[DFT-r2SCAN] CaC2O4 [Pmna]: percent change of axes for 1 percent of volume (a) = 0.41, percent change of axes for 1 percent of volume (b) = 0.35, percent change of axes for 1 percent of volume (c) = 0.24
[r2SCAN and r2SCAN+rVV10] cinnabar-type HgSe (remark: signs depend on the cell's orientation): Pockels coefficient (r11) = 4.20 pm/V, Pockels coefficient (r41) = -0.94 pm/V
[r2SCAN+rVV10] F8In2Sn3 [C2/c] (remark: without LO-TO splitting): top optical phonon = 466 cm-1
[DFT-r2SCAN] AsBaFMn [P4/nmm], for T = 300 K: frequency below which heat is carried (50%) = 54 cm-1, frequency below which heat is carried (90%) = 122 cm-1
[DFT-r2SCAN] SSb4Sc5 [I4/mmm]: vibrational free energy (50 K) = 29 meV/atom, vibrational free energy (100 K) = 24 meV/atom, vibrational free energy (200 K) = 4 meV/atom, vibrational free energy (298 K) = -28 meV/atom, vibrational free energy (600 K) = -168 meV/atom, vibrational free energy (1000 K) = -413 meV/atom
[DFT-r2SCAN] GdY3O6 [C2], at 300 K: frequency below which heat is carried (50%) = 55 cm-1, frequency below which heat is carried (90%) = 98 cm-1
[r2SCAN + spin-orbit coupling] Ba2SSe3Ti [Immm], p-type transport (remark: The undoped crystal's own electrons and holes change the coefficient by 10 μV/K or more up to 10²⁰ per cm³ at 300 K, up to 10²⁰ at 600 K and up to 10²¹ at 900 K, and the second set's often at heavier doping and lower temperature too. Those values, of which some even have their sign reversed, hang on the gap, and on giving electrons and holes the same relaxation time. r2SCAN usually makes a gap too narrow. HSE06 gives these bands a gap of 0.36 eV): highest power factor over relaxation time (300 K) = 11 ×10¹⁰ W/(m K² s), highest power factor over relaxation time (600 K) = 32 ×10¹⁰ W/(m K² s), highest power factor over relaxation time (900 K) = 42 ×10¹⁰ W/(m K² s)
[r2SCAN + spin-orbit coupling] Ge3N4 [P31c], electrons: Seebeck coefficient at 600 K (doping 1e+18 per cm³) = -412 μV/K, Seebeck coefficient at 600 K (doping 1e+19 per cm³) = -221 μV/K, Seebeck coefficient at 600 K (doping 1e+20 per cm³) = -75 μV/K